Within DFT (PBE), ordered CdS0.5Se0.5 [P-4m2, tetragonal] ((001) biaxial strain, ε = -2.4%) is found to have an electron effective mass of 0.08 electron masses.